1. Cs2PuBr3Cl3 (space group P1): HSE06+SOC (remark: doubtful: it includes the strain energy of another functional's geometry) excess enthalpy over a mechanical mixture of P-3m1 Cs2PuCl6 and P-3m1 Cs2PuBr6 2.482 meV atom⁻¹
2. Cs2PuBrCl5 (space group Cm): TM (remark: doubtful: it includes the strain energy of another functional's geometry) excess enthalpy over a mechanical mixture of P-3m1 Cs2PuCl6 and P-3m1 Cs2PuBr6 2.987 meV atom⁻¹